DFT results

Within r²SCAN, HfZr₂S₆ (112̄0) [P3̄m1] (d_slab = 7.0 Å) is found to have a surface energy γ of 0.13 J/m².